Calculated properties

1. monoclinic C2H6Zn (#14): r2SCAN+D3(BJ) a-axis length 6.905 Å, b-axis lattice constant 7.055 Å, unit-cell parameter c 7.870 Å, volumetric mass density 1.902 g/cm³, mean distance to the closest neighbouring atom 1.185 Å, conventional-cell β 119.6 degrees